Q: What does MACE-MPA-0 (machine-learned potential) give for tetragonal TaBiSn₂O₆ [#123] (remark: without LO-TO splitting)?
A: The top zone-centre optical mode is 763 cm^-1.

Experimentally, unstrained AlTa4C3 (β, P63/mmc) has a band gap of 0 eV (metallic, no gap).
Q: What does PBEsol give for AlTa₄C₃ MAX phase (+2.4% biaxial strain in the (0001) plane, other dimensions held)?
A: The computed Eg is 0.00 eV.

Task: estimate the PBEsol result for hexagonal ZrN [#194] (+1.6% biaxial strain in the (0001) plane, other dimensions held).
Answer: mean nearest-neighbour distance 2.302 angstrom, shortest center-to-vertex distance in the Zr coordination polyhedron 2.302 angstrom and maximum distance from Zr to its first-shell neighbors 2.302 angstrom

Task: estimate the LDA result for trigonal WNbCN [#156] (+2.25% biaxial strain in the (0001) plane).
Answer: computed Eg 0.00 eV

Q: What does GFN1-xTB (tight binding) give for rhombohedral ordered Ge₀.₇Si₀.₃ [#160] (remark: doubtful: the gap is so narrow that the bands may be inverted)?
A: The harmonic average of the effective mass of holes over crystal directions is 0.088 mₑ.

Task: estimate the PBE result for tetragonal AlGa₃Eu [#107] (+2.4% uniaxial strain along [001]).
Answer: ⟨ε⊥⟩ -0.731 %

Q: What does PBE give for HfZrSiGeO8 [I-4m2] (+1.2% biaxial strain in the (001) plane)?
A: The E(ε) − E(0) is 3.211 meV/atom and the mean in-plane stress σ∥ (positive = tensile) is 3.818 GPa.

Q: What does rev-vdW-DF2 give for trigonal ordered Hf₀.₅Zr₀.₂₅Ti₀.₂₅Se₂ [#164] (+2.4% biaxial strain in the (0001) plane, other dimensions held)?
A: The E(ε) − E(0) is 10.59 meV/atom and the mean in-plane stress σ∥ (positive = tensile) is 2.921 GPa.

Q: What does RPBE give for orthorhombic Na₂TeO₃ [#28] (+0.75% uniaxial strain along [100]) (remark: doubtful: it includes the strain energy of another functional's geometry)?
A: The E(ε) − E(0) is -2.159 meV/atom.

Q: What does PBE give for monoclinic SnO₂ [#12]?
A: The mean radius of the first coordination shell around the tin site is 2.087 angstrom.

Q: What does PBEsol give for hexagonal SnGa₂MnO₆ [#187]?
A: The unit cell dimension a is 3.348 angstrom, the c is 11.77 angstrom, the density is 5.947 g/cm^3 and the mean nearest-neighbour distance is 2.010 angstrom.

Q: What does optB88-vdW give for hcp Li [#194] (+2% uniaxial strain along [11-20])?
A: The electronic DOS in a window of about ±0.2 eV centered on the Fermi energy is 0.487 states/eV per atom, the mean Fermi speed is 7.642 10⁵ m/s, the E(ε) − E(0) is 0.223 meV/atom and the applied uniaxial stress (σ > 0 for tension) is 0.154 GPa.

Task: estimate the PBE result for CoPtAl2 [P4/mmm] (remark: without LO-TO splitting).
Answer: top zone-centre optical mode 401 cm^-1

Task: estimate the PBEsol result for trigonal ordered Ge₀.₇₅Si₀.₂₅ [#156] (+2.4% uniaxial strain along [11-20]).
Answer: computed Eg 0.00 eV

Task: estimate the LDA result for trigonal ordered AlSe₀.₇₅S₀.₂₅ [#156].
Answer: harmonic average of the effective mass of holes over crystal directions 0.478 mₑ

Task: estimate the PET-OMat-S (machine-learned potential) result for tetragonal ordered Ga₀.₈₇₅Al₀.₁₂₅As [#115].
Answer: E_form -0.35 eV per atom